Simulation summary

crystal	symmetry	method	net magnetic moment μ [μB/atom]
TaNb2O6	P42/mnm	DFT-r2SCAN	0.0